DFT results

crystal & functional & net Bader charge of the adsorbate [e] & adsorption-induced work function change at a coverage of one adsorbate per 1.15 nm² [eV] & largest harmonic frequency of the adsorbed species [cm^-1] \\
\hline
CH2NC(CH2)N adsorbed on Si-terminated NiSi2(111) & rev-vdW-DF2 & -2.28 & 0.11 & 3042 \\